Simulation summary

compound, case, theory, remark, transition level above valence band of Si0.75Ge0.25 (+2/+1) [eV]
vacant Si site near the interface between a SiO2 overlayer and Si0.75Ge0.25(001) constrained to the in-plane lattice of Si, "7.8 Å into the Si0.75Ge0.25 from interface 1, at a site bonded to 1 Ge + 3 Si", HISS, one site in one model; one charge is only metastable; the same calculation in HSE06 missed its lab check, -0.28
V_Ge near the interface of HfO2/SiO2 on Si0.75Ge0.25(001) strained to Si, "7.3 Å into the Si0.75Ge0.25 from interface 4, the lower (001) face of Si0.75Ge0.25 against SiO2, at a site bonded to 1 Ge + 3 Si", DFT-r2SCAN, one site in one model; one charge is only metastable; a nearby site is lower; a lower state of another sort isn't counted; not converged with the cell's size; the same calculation in HSE06 missed its lab check, -0.44